Relaxed structures from a DFT study of interstitial O near the interface of Al2O3 on Al0.25Ga0.75N(0001)

They can include metastable forms and reference structures, such as a clean host or a free molecule. Learned potentials proposed many of the starting structures, and made any amorphous part.

A periodic cell (Al71Ga56H4N75O80, charge +1, net moment 1 μB), relaxed in HSE06:
286
Lattice="11.4785 0 0 -0.4415 11.47 0 -0.3357 -0.4538 23.5157" pbc="T T T"
N 2.516 4.002 0.124
N 10.94 4.797 0.116
N 7.841 5.512 0.063
N 0.796 10.101 0.066
N 0.343 1.691 0.22
N 8.704 2.399 0.154
N 4.705 6.325 0.191
N 6.92 8.605 0.193
N 6.511 0.188 0.348
N 1.731 7.09 0.287
N 10.039 7.85 0.332
N 3.946 9.356 0.266
N 9.103 10.927 0.336
Al 5.153 1.545 0.508
Ga 7.339 3.736 0.642
Ga 2.171 2.185 0.734
Ga 4.299 4.508 0.731
Ga 2.559 10.648 0.739
Ga 10.456 3.013 0.751
Ga 1.208 5.262 0.799
Ga 9.568 6.007 0.799
Ga 6.534 6.772 0.767
Al 3.48 7.599 0.844
Ga 0.352 8.36 0.848
Ga 10.948 11.344 0.804
Al 8.273 0.721 0.895
Ga 8.666 9.096 0.901
Al 5.667 9.838 0.879
N 4.864 1.811 2.353
N 2.07 2.18 2.744
N 10.474 2.971 2.713
N 7.394 3.718 2.665
N 4.262 4.586 2.704
N 6.524 6.757 2.731
N 3.385 7.601 2.739
N 2.532 10.684 2.721
N 8.286 0.646 2.783
N 1.22 5.31 2.76
N 9.611 6.008 2.762
N 0.39 8.306 2.796
N 8.736 9.071 2.826
N 5.707 9.79 2.77
N 10.956 11.364 2.755
Al 3.351 0.944 3.33
N 5.212 0.882 3.303
Ga 5.623 3.384 3.282
Ga 2.524 3.987 3.329
Ga 7.846 5.488 3.349
Ga 3.875 9.397 3.349
Ga 0.306 1.7 3.361
Ga 8.711 2.458 3.364
Ga 10.938 4.741 3.379
Ga 4.734 6.34 3.35
Al 1.678 7.05 3.37
Ga 10.078 7.79 3.384
Ga 6.988 8.493 3.417
Ga 0.804 10.104 3.39
Ga 9.214 10.854 3.406
Al 6.734 -0.067 3.503
N 5.625 3.192 5.233
O 3.305 0.868 5.305
N 0.293 1.702 5.329
N 8.774 2.449 5.325
N 2.544 3.956 5.293
N 10.928 4.689 5.344
N 7.811 5.512 5.309
N 4.793 6.307 5.313
N 1.671 7.027 5.274
N 10.043 7.815 5.339
N 3.849 9.405 5.31
N 0.835 10.118 5.344
N 6.619 0.078 5.371
N 7.007 8.516 5.372
N 9.201 10.806 5.362
Ga 5.294 1.399 5.86
Ga 7.418 3.713 5.922
Ga 4.311 4.5 5.897
Ga 9.605 6.007 5.93
Al 6.537 6.771 5.924
Ga 3.428 7.576 5.923
Ga 0.348 8.309 5.945
Ga -0.079 -0.106 5.989
Ga 8.359 0.651 5.997
Ga 2.001 2.255 6.001
Al 10.487 2.952 5.962
Ga 1.217 5.255 5.954
Al 8.748 9.055 5.951
Ga 5.651 9.789 5.981
Al 2.534 10.581 5.957
N 5.158 1.421 7.801
N 4.273 4.479 7.829
N 6.539 6.782 7.807
N 8.761 9.081 7.844
N 2.573 10.599 7.831
N -0.047 -0.066 7.938
N 8.308 0.689 7.931
N 2.058 2.217 7.933
N 10.501 2.892 7.869
N 7.435 3.676 7.868
N 1.255 5.213 7.925
N 9.62 5.994 7.869
N 3.436 7.611 7.871
N 0.354 8.304 7.891
N 5.59 9.838 7.906
Ga 5.626 3.215 8.439
Ga 4.763 6.285 8.425
Ga 6.508 0.169 8.506
Ga 3.404 0.91 8.518
Al 8.755 2.438 8.487
Al 2.577 3.968 8.496
Ga 10.911 4.707 8.519
Ga 7.845 5.502 8.482
Ga 1.683 7.041 8.518
Ga 10.065 7.774 8.521
Ga 6.977 8.587 8.47
Al 3.859 9.358 8.494
Ga 9.209 10.86 8.536
Al 0.323 1.674 8.571
Ga 0.811 10.078 8.56
N 4.773 6.266 10.34
N 8.781 2.461 10.361
N 5.604 3.253 10.368
N 2.656 3.97 10.396
N 7.815 5.521 10.425
N 6.948 8.682 10.393
N 3.853 9.402 10.38
N 6.458 0.197 10.46
N 3.372 0.884 10.476
N 0.307 1.672 10.508
N 10.881 4.687 10.483
N 1.699 7.018 10.485
N 10.069 7.746 10.462
N 0.856 10.033 10.514
N 9.222 10.869 10.471
Ga 7.405 3.703 10.929
Ga 1.238 5.191 10.904
Ga 5.126 1.503 11.042
Al 4.389 4.549 10.995
Ga 6.508 6.849 10.98
Ga 3.5 7.584 10.986
Ga 8.755 9.091 11.023
Al 5.599 9.896 10.996
Ga 8.281 0.675 11.069
Ga 2.088 2.222 11.083
Al 10.462 2.925 11.061
Al 2.558 10.592 11.124
Ga -0.054 -0.195 11.206
Ga 9.543 5.998 11.187
Ga 0.346 8.242 11.162
H 8.293 0.687 12.607
O 1.166 4.986 12.727
O 6.613 7.337 12.738
O 5.34 9.902 12.732
O 4.734 2.023 12.846
O 7.334 3.354 12.754
O 4.749 4.755 12.753
O 3.892 7.471 12.78
O 9.084 8.946 12.836
O 10.407 2.973 12.88
O 2.6 10.789 12.912
O 1.878 2.426 12.994
O 9.012 6.102 13.013
O -0.231 10.719 12.999
O 0.249 7.865 13.055
Al 5.694 3.377 13.638
Al 8.17 7.637 13.575
Al 0.51 3.566 13.681
Al 5.336 8.289 13.705
Al 8.755 2.847 13.762
Al 4.009 6.032 13.807
Al 0.848 6.365 13.797
Al 4.174 10.731 13.838
Al 3.324 2.161 13.994
Al 10.587 9.185 13.964
Al 1.145 11.151 14.203
O 8.696 1.272 14.621
O -0.356 5.339 14.596
O 2.425 6.162 14.651
O 5.55 0.405 14.815
O 4.16 3.527 14.85
Al 9.344 5.698 14.803
O 6.978 8.56 14.759
O 5.116 6.776 14.923
O 4.256 9.304 14.869
O 3.104 0.685 14.999
O 9.612 7.594 14.99
O 0.446 0.796 15.073
O 6.704 2.912 15.087
O 9.031 3.952 15.059
O 0.752 9.639 15.125
O 9.486 10.192 15.123
Al 10.173 0.444 15.267
Al 7.053 1.082 15.437
O 0.858 3.349 15.409
O 7.537 5.856 15.532
Al 8.014 9.544 15.846
Al 6.522 7.239 16.016
Al 7.508 4.142 16.187
Al -0.105 4.742 16.335
Al 4.52 0.756 16.356
Al 2.371 6.349 16.42
O 7.277 11.012 16.41
Al 0.551 1.933 16.56
Al 4.361 3.86 16.595
Al 4.038 9.032 16.558
O 2.527 8.1 16.73
O 10.312 1.293 16.781
O 9.76 5.69 16.82
Al 0.995 9.097 16.773
O 0.752 6.15 16.858
Al 9.654 7.47 16.907
O 6.156 1.337 17.033
O 7.998 8.173 16.981
O 3.821 2.266 17.137
O 5.936 4.431 17.231
O 5.32 7.956 17.226
O 3.274 5.112 17.295
O 10.812 8.773 17.301
O 3.955 10.664 17.298
O -0.204 3.418 17.559
O 8.494 3.709 17.672
Al 7.165 0.291 17.93
O 1.512 1.34 18.003
Al 9.611 2.389 17.955
O 1.563 9.803 18.358
Al 9.088 5.25 18.555
O 8.488 1.107 18.65
Al 3.243 2.241 18.807
O 9.733 7.117 18.863
Al 5.064 7.603 18.946
Al 10.274 9.21 18.968
Al 1.506 -0.087 19.084
Al 5.888 4.578 19.05
O 5.897 10.716 19.09
O 2.095 3.604 19.221
Al 2.922 5.228 19.241
O 8.68 10.018 19.239
Al 4.08 10.577 19.207
O -0.646 10.928 19.154
Al 0.271 3.367 19.34
O 4.638 5.944 19.307
O 3.736 8.744 19.267
O 1.678 6.573 19.361
O 3.387 0.528 19.467
O 10.551 2.066 19.485
O 4.776 3.225 19.519
O 10.64 4.846 19.512
Al 1.94 8.376 19.531
Al 9.842 0.394 19.565
O 7.535 5.142 19.564
Al -0.186 6.581 19.7
Al 7.099 9.62 19.737
O 6.486 8.029 19.819
O 0.11 8.44 19.966
O 1.557 -0.348 20.994
O 6.698 2.019 21.211
O 0.535 3.528 21.225
O 3.039 5.045 21.179
O 3.973 10.548 21.188
O 9.281 0.535 21.295
O 3.386 2.212 21.4
Al 5.215 2.9 21.372
O 5.795 4.725 21.386
O 2.042 8.598 21.354
Al 3.15 0.385 21.492
O 8.919 3.774 21.479
Al 7.588 5.067 21.491
O 10.807 6.294 21.465
O 7.213 9.695 21.511
O 8.011 6.86 21.609
O 4.813 7.585 21.606
O 10.012 9.205 21.639
Al 0.461 9.521 21.62
Al 2.229 3.559 21.742
Al 10.58 4.469 21.702
Al 8.315 2.043 21.76
Al 4.461 5.838 21.832
Al 6.615 8.006 21.757
Al 3.663 8.945 21.904
Al 9.622 7.468 22.017
Al 8.735 10.402 22.026
H 0.006 1.219 22.715
H 6.247 -0.345 22.842
H 1.368 6.659 22.783
N 5.23 2.817 23.449
N 3.118 0.448 23.473

A periodic cell (Al71Ga56H4N75O80), relaxed in HSE06:
286
Lattice="11.4785 0 0 -0.4415 11.47 0 -0.3357 -0.4538 23.5157" pbc="T T T"
N 5.578 3.191 0.011
N 0.764 10.072 0.004
N 2.528 4.017 0.085
N 10.946 4.793 0.118
N 7.84 5.494 0.07
N 0.334 1.678 0.166
N 8.718 2.396 0.155
N 4.712 6.285 0.199
N 6.92 8.589 0.183
N 3.965 9.303 0.196
N 6.546 0.152 0.284
N 1.732 7.085 0.278
N 10.032 7.841 0.323
N 9.113 10.917 0.324
Ga 2.152 2.203 0.639
Ga 2.545 10.557 0.625
Al 5.203 1.462 0.652
Ga 7.347 3.721 0.685
Ga 10.469 3.005 0.754
Ga 4.316 4.462 0.756
Ga 1.218 5.259 0.799
Ga 9.567 6 0.81
Ga 6.536 6.763 0.781
Al 3.488 7.569 0.838
Ga 0.346 8.349 0.847
Al 5.658 9.832 0.845
Ga 10.956 11.334 0.795
Al 8.282 0.713 0.88
Ga 8.662 9.09 0.9
N 2.515 10.567 2.533
N 5.19 1.403 2.591
N 2.136 2.19 2.615
N 10.515 2.964 2.709
N 7.391 3.726 2.687
N 4.311 4.485 2.72
N 6.515 6.802 2.738
N 3.395 7.551 2.728
N 5.642 9.897 2.739
N 10.952 11.372 2.745
N 8.232 0.68 2.761
N 1.236 5.299 2.754
N 9.605 6.011 2.765
N 0.379 8.302 2.789
N 8.715 9.092 2.817
Al 3.426 0.873 2.921
Al 6.483 0.188 3.332
Ga 0.382 1.695 3.35
Ga 5.63 3.189 3.311
Ga 2.545 3.969 3.334
Ga 3.842 9.371 3.334
Ga 8.73 2.474 3.352
Ga 10.946 4.746 3.38
Ga 7.824 5.505 3.357
Ga 4.745 6.282 3.352
Al 1.676 7.045 3.37
Ga 10.061 7.806 3.384
Ga 6.939 8.586 3.405
Ga 0.821 10.114 3.389
Ga 9.164 10.892 3.391
O 3.232 0.355 4.568
N 6.504 0.198 5.244
N 0.326 1.734 5.318
N 8.78 2.481 5.315
N 5.659 3.235 5.277
N 2.533 4.005 5.294
N 10.924 4.711 5.344
N 7.811 5.558 5.312
N 4.792 6.313 5.313
N 1.658 7.048 5.274
N 10.026 7.841 5.336
N 3.832 9.376 5.303
N 9.174 10.848 5.347
N 6.979 8.576 5.359
N 0.812 10.115 5.352
N 3.435 1.044 5.812
Ga 8.288 0.682 5.928
Al 10.498 2.962 5.949
Ga 7.425 3.755 5.92
Ga 4.317 4.51 5.899
Ga 9.602 6.033 5.924
Al 6.525 6.815 5.911
Ga 3.428 7.581 5.921
Ga 0.335 8.331 5.944
Al 8.73 9.092 5.932
Ga 5.614 9.877 5.92
Ga -0.08 -0.078 5.97
Ga 5.282 1.492 6.017
Ga 1.215 5.281 5.952
Al 2.538 10.609 5.971
Ga 2.021 2.308 6.071
N 4.269 4.496 7.845
N 6.533 6.813 7.802
N 8.752 9.104 7.831
N -0.053 -0.043 7.933
N 8.287 0.709 7.891
N 10.496 2.909 7.864
N 7.439 3.712 7.876
N 1.252 5.236 7.934
N 9.619 6.015 7.868
N 3.434 7.618 7.879
N 0.341 8.314 7.896
N 5.581 9.885 7.874
N 2.554 10.568 7.885
N 5.197 1.467 7.95
N 2.034 2.265 8.023
Ga 4.76 6.301 8.424
Ga 6.96 8.625 8.442
Ga 6.518 0.188 8.545
Ga 3.393 0.911 8.512
Al 8.746 2.457 8.466
Ga 5.637 3.262 8.486
Al 2.574 3.996 8.527
Ga 10.909 4.723 8.511
Ga 7.844 5.532 8.473
Ga 1.677 7.061 8.518
Ga 10.054 7.796 8.511
Al 3.858 9.369 8.497
Ga 9.198 10.89 8.505
Al 0.315 1.694 8.584
Ga 0.8 10.088 8.563
N 4.772 6.284 10.346
N 8.777 2.479 10.35
N 5.609 3.287 10.413
N 2.659 3.999 10.429
N 7.814 5.544 10.423
N 6.941 8.703 10.379
N 3.863 9.413 10.391
N 6.474 0.206 10.502
N 3.369 0.895 10.495
N 0.296 1.684 10.526
N 10.877 4.703 10.485
N 1.694 7.035 10.494
N 10.062 7.764 10.46
N 0.845 10.046 10.526
N 9.217 10.887 10.454
Ga 7.412 3.727 10.936
Ga 1.232 5.21 10.91
Ga 5.125 1.519 11.036
Al 4.388 4.575 11.016
Ga 6.507 6.873 10.966
Ga 3.497 7.599 10.987
Ga 8.749 9.111 11.006
Al 5.6 9.907 11.01
Ga 8.294 0.696 11.073
Ga 2.087 2.235 11.073
Al 10.455 2.94 11.058
Al 2.555 10.604 11.12
Ga -0.062 -0.181 11.203
Ga 9.54 6.017 11.177
Ga 0.338 8.259 11.158
H 8.37 0.742 12.61
O 1.149 4.993 12.737
O 6.605 7.353 12.731
O 5.338 9.905 12.747
O 7.342 3.371 12.765
O 4.744 4.769 12.776
O 3.879 7.478 12.788
O 9.074 8.963 12.829
O 4.741 2.025 12.858
O 10.406 2.983 12.882
O 2.591 10.787 12.919
O 1.88 2.429 13.001
O 9.004 6.116 13.012
O -0.244 10.73 13.007
O 0.235 7.875 13.06
Al 5.694 3.384 13.638
Al 8.163 7.651 13.563
Al 0.516 3.557 13.674
Al 5.327 8.293 13.705
Al 8.76 2.847 13.761
Al 3.995 6.043 13.815
Al 0.832 6.374 13.8
Al 4.165 10.732 13.844
Al 3.329 2.159 13.992
Al 10.578 9.196 13.954
Al 1.143 11.153 14.199
O 8.696 1.279 14.638
O -0.371 5.364 14.612
O 2.409 6.17 14.661
O 5.548 0.398 14.823
Al 9.329 5.706 14.798
O 6.972 8.562 14.761
O 4.154 3.523 14.857
O 5.109 6.782 14.925
O 4.243 9.303 14.875
O 3.105 0.684 15.002
O 9.592 7.602 14.994
O 0.446 0.799 15.077
O 6.697 2.908 15.092
O 9.028 3.956 15.06
O 0.751 9.647 15.13
O 9.483 10.194 15.125
Al 10.173 0.444 15.27
Al 7.049 1.082 15.442
O 0.839 3.354 15.408
O 7.524 5.851 15.537
Al 8.012 9.541 15.846
Al 6.517 7.24 16.013
Al 7.505 4.137 16.187
Al -0.125 4.74 16.334
Al 4.518 0.75 16.359
Al 2.353 6.342 16.43
O 7.276 11.009 16.41
Al 0.551 1.931 16.564
Al 4.356 3.852 16.596
Al 4.03 9.022 16.561
O 2.514 8.093 16.743
O 10.315 1.281 16.791
O 9.743 5.692 16.829
Al 0.987 9.105 16.776
O 0.739 6.136 16.881
Al 9.645 7.472 16.91
O 6.153 1.33 17.041
O 7.988 8.172 16.985
O 3.817 2.259 17.143
O 5.933 4.412 17.234
O 5.314 7.947 17.226
O 3.266 5.104 17.293
O 10.806 8.773 17.305
O 3.952 10.655 17.3
O -0.207 3.411 17.559
O 8.492 3.702 17.671
Al 7.167 0.283 17.932
O 1.506 1.33 18.008
Al 9.611 2.384 17.958
O 1.567 9.805 18.359
Al 9.078 5.244 18.56
O 8.485 1.107 18.653
Al 3.264 2.234 18.82
O 9.725 7.122 18.87
Al 5.073 7.58 18.946
Al 10.263 9.197 18.98
Al 1.512 -0.089 19.098
Al 5.891 4.546 19.053
O 5.899 10.704 19.085
O 2.104 3.591 19.23
Al 2.928 5.222 19.237
O 8.672 10.024 19.203
Al 4.083 10.568 19.206
O -0.64 10.912 19.187
Al 0.27 3.362 19.339
O 4.651 5.917 19.291
O 3.745 8.726 19.266
O 1.682 6.561 19.352
O 3.397 0.523 19.469
O 10.552 2.058 19.486
O 4.786 3.194 19.529
O 10.637 4.843 19.497
Al 1.944 8.362 19.512
Al 9.84 0.387 19.563
O 7.529 5.118 19.575
Al -0.186 6.57 19.691
Al 7.103 9.604 19.722
O 6.502 8.01 19.8
O 0.118 8.426 19.951
O 1.58 -0.352 21.005
O 6.708 1.996 21.217
O 0.535 3.53 21.215
O 3.047 5.048 21.161
O 3.983 10.526 21.172
O 9.28 0.52 21.29
O 2.047 8.586 21.326
O 3.397 2.201 21.413
Al 5.223 2.856 21.408
O 5.791 4.676 21.412
Al 3.18 0.371 21.515
O 8.927 3.761 21.479
Al 7.585 5.039 21.513
O 10.809 6.285 21.457
O 7.217 9.672 21.493
O 8.01 6.832 21.605
O 4.833 7.539 21.572
O 9.989 9.183 21.588
Al 0.454 9.504 21.587
Al 2.236 3.565 21.717
Al 10.583 4.464 21.716
Al 8.323 2.032 21.772
Al 4.47 5.805 21.849
Al 6.624 7.983 21.751
Al 3.681 8.902 21.853
Al 9.617 7.452 22.011
Al 8.732 10.386 22.02
H -0.047 1.195 22.664
H 6.266 -0.348 22.779
H 1.364 6.655 22.775
N 3.152 0.427 23.512
